Simulation summary

With PBE, we obtain for SrCaSn$_{2}$O$_{6}$ (Fm$\bar{3}$m) (remark: doubtful: the cell and its end members may not have kept one structure) a mixing energy relative to CaSnO$_{3}$ and SrSnO$_{3}$ in the Pm$\bar{3}$m structure of 1.327 meV/atom.